Within r2SCAN on HSE06 geometries, the (Be_Ga–Mn_Ga) defect complex in wurtzite gallium nitride [P63mc] (charge +1, spin 1, about Cs symmetry, nucleus: Ga with 4 N at 1.92 to 2.02 Å, 3.16 Å from the atom with the most spin, mean of 2 alike) is found to have a ⁶⁹Ga quadrupolar coupling constant CQ of 25.1 MHz and a Voronoi spin population of the atom of 0.011 electrons.